formula & symmetry & theory & remark & result & lab value \\
\hline
Fe$_{3}$NiLi$_{3}$O$_{8}$ & R$\bar{3}$m, no. 166 & r²SCAN+U & - & ΔH$_{f}$ -1.69 eV atom⁻¹ & - \\
La6CP2Se3 & C2/m & r²SCAN+rVV10 & - & shortest La–C distance 2.73 angstrom; shortest La–P distance 2.94 angstrom; shortest La–Se distance 3.03 angstrom & - \\
C$_{12}$H$_{6}$MnN$_{2}$O$_{4}$ & C2/c, no. 15 & r²SCAN+rVV10 & - & electron eff. mass (8° off the (100) normal) 2.6 m_e; electron effective mass at 8° from the c axis 6.9 m_e; electron mass parallel to the b-axis 26 m_e & - \\
Sn$_{4}$Pt$_{2}$Co & R$\bar{3}$m, no. 166 & r2SCAN & - & average volume of cobalt atoms by Bader partitioning 13.8 Å^3; average volume of platinum atoms by Bader partitioning 23.8 Å^3; average volume of tin atoms by Bader partitioning 20.6 Å^3 & - \\
Ga$_{7}$MgLa$_{2}$ & P$\bar{4}$m2, no. 115 & r2SCAN & - & distance between nearest gallium atoms 2.48 angstrom; shortest Mg–Ga distance 2.68 angstrom; shortest La–Ga distance 3.33 angstrom & - \\
2H-Ni$_{7}$La$_{2}$ & - & r2SCAN & - & modulus of rigidity (G) 47.7 GPa; elastic modulus 128 GPa; Poisson's ratio (μ) 0.34; density ρ 8.66 g/cm3; B 131 GPa; Ranganathan–Ostoja-Starzewski anisotropy index 0.14 & density 8.36 g/cm³ (Ce2Ni7 type, X-ray density, X-ray powder diffraction) \\
C$_{16}$H$_{10}$Br$_{12}$ & P$\bar{1}$, no. 2 & r²SCAN+rVV10 & - & stiffness coefficient c$_{44}$ 6.3 GPa; stiffness coefficient c$_{55}$ 7.8 GPa; stiffness coefficient c$_{66}$ 6.3 GPa; stiffness coefficient c$_{14}$ 0.1 GPa; stiffness coefficient c$_{15}$ 1.3 GPa; stiffness coefficient c$_{16}$ 0.5 GPa & - \\
Hf$_{7}$B$_{6}$CN$_{2}$ & Cmmm, no. 65 & r2SCAN & - & theoretical band gap with SOC 0.00 eV & - \\
Zn$_{3}$Ir & I4/mmm, no. 139 & r2SCAN & - & stiffness coefficient c$_{11}$ 208 GPa; stiffness coefficient c$_{12}$ 177 GPa; stiffness coefficient c$_{13}$ 127 GPa; stiffness coefficient c$_{33}$ 236 GPa; stiffness coefficient c$_{44}$ 73.4 GPa; stiffness coefficient c$_{66}$ 130 GPa & - \\
Co$_{2}$AgK$_{3}$Br$_{8}$ & P$\bar{3}$m1, no. 164 & r²SCAN+U+rVV10 shifted to the HSE06 gap & - & refractive index in the long-wavelength limit 1.78; electronic part of the relative permittivity (ε$_{el}$) 3.16; refractive index at a wavelength of 589 nm 1.82; birefringence in the long-wavelength limit 0.034; Δn at 589 nm 0.035; V$_{d}$ 23 & - \\
Ag2F3 & C2/c & HSE06 & - & theoretical minimum direct band gap 2.35 eV & - \\
Rh$_{2}$LiGe & Fm$\bar{3}$m, no. 225 & r2SCAN & metallic, and in good metals electrons carry most of the heat & carrier thermal conductivity at 300 K according to the Wiedemann–Franz law 210 W/m-K; bulk modulus divided by modulus of rigidity 1.86; P-wave velocity V$_{P}$ 5.85 km s⁻¹; shear-wave speed c$_{s}$ 3.27 km s⁻¹; Debye velocity 3.64 km s⁻¹; Θ$_{D}$ 466 K; κ$_{min}$ 1.3 W/m-K & - \\
Sn$_{2}$HgMgAs$_{4}$ & I$\bar{4}$, no. 82 & r²SCAN + spin-orbit coupling & - & SOC-induced valence-band spin splitting 0.00 meV; coefficient α of the SOC-induced valence-band spin splitting 0.06 eV Å; magnitude of the conduction-band spin splitting 1 meV; linear spin-splitting coefficient of the conduction band 0.62 eV Å & - \\
Rh$_{5}$Gd$_{2}$B$_{4}$ & Fmmm, no. 69 & r2SCAN & - & D(E$_{F}$) 0.28 per eV per atom & - \\
AlInRh$_{4}$Fe$_{2}$ & P4/mmm, no. 123 & r2SCAN & - & stiffness coefficient c$_{11}$ 324 GPa; stiffness coefficient c$_{12}$ 113 GPa; stiffness coefficient c$_{13}$ 169 GPa; stiffness coefficient c$_{33}$ 267 GPa; stiffness coefficient c$_{44}$ 116 GPa; stiffness coefficient c$_{66}$ 93.3 GPa & - \\
Cu$_{2}$La$_{2}$O$_{5}$ & Cc, no. 9 & r²SCAN+U & - & theoretical minimum direct band gap 1.19 eV & - \\